With r2SCAN-D4/SMD//B3LYP-D4 with no outer waters and a literature proton hydration energy, we obtain for the aqueous-phase deprotonation reaction [VO(NH₃)(H₂O)₄]²⁺ → [VO(NH₃)(OH)(H₂O)₃]⁺ + H⁺ (remark: the same calculation in ωB97M-V/SMD missed its lab check; the method's mean absolute error on like measurements is 4.0 log units) a pKa at 25 °C of -0.8.
With r2SCAN, we obtain for an O atom (bonded to 1 In and 2 Zn; 2.55 Å from the defect) at an O vacancy with one H 3.6 Å away (charge -1; as H on metal; the missing O was bonded to 1 In and 3 Zn; the metals nearest to the vacant site are In at 2.0 Å, Zn at 2.1 Å, In at 2.4 Å, In at 2.6 Å and Zn at 3.1 Å) in amorphous In-Zn-O with In:Zn = 1:1 (remark: not checked against measurements; a learned potential made the glass; it may ionize in a larger cell; metals trap two of the electrons, and in HSE06 such forms are almost never as stable as charge +1; without the cell's charged background, about 0.2 eV higher per unit of positive charge; with the core hole its sign may differ) an initial-state O 1s binding-energy shift (relative to its element's mean in the defect-free film) of -0.30 eV and an initial-state O 1s binding-energy shift (relative to the same atom without the defect) of 0.20 eV.